At the r2SCAN+U level, Np2SrK2O7 in I4/mmm, #139 shows a magnitude of the spin contribution to the neptunium magnetic moment in the presence of SOC of 1.63 μB.